Computed values

unsupported (001) nanosheet comprising 6 cationic layers of orthorhombic Pca21-ZrO2, polarized along c, with NH2⁻ and H⁺ bound to the positive and negative surfaces respectively, each at a coverage of 1 per 27 Å² by r2SCAN+rVV10 (remark: not checked against measurements; rough, as the bare film leaves this phase) -> total-energy change per pair of compensating surface charges, relative to the bare film, with NH3 consumed (negative if favored) -0.474 eV